DFT (PBEsol) predicts that the band of the bend of GeH bonded to Ge and two Si (4 modes per cell) at the reacting site before the step BH3(g) + H* → BH2* + H2(g) (at a surface Ge atom next to Ge) on H-covered Si(001)-2×1 (2.4 nm² cell) (remark: not checked against measurements) has an IIR per cell (E ⊥ surface) of 0.2 km/mol.